{"compound": "Cd3Mg2S3Te2", "space_group": "I-4m2", "method": "PET-OMAD-S (machine-learned potential)", "VRH shear modulus G [GPa]": 15.35, "modulus of elasticity (Hill average) [GPa]": 41.68, "c11 [GPa]": 79.29, "c12 [GPa]": 29.01, "c13 [GPa]": 40.83, "c33 [GPa]": 58.89}